At the DFT (PBEsol) level, Pt diffusion along the coincidence-site-lattice interface between Cu(111) and β-Si3N4(0001) (matched at 9:1 surface cells, rotated by 0°, Si3N4 strained by -0.3% and -0.3%) (remark: the same calculation in r2SCAN missed its lab check; an idealized interface; may depend on the cell's width) shows a Pt interstitial(cy) migration barrier along [-101] of 2.83 eV and a Pt interstitial(cy) migration barrier along [1-21] of 2.83 eV.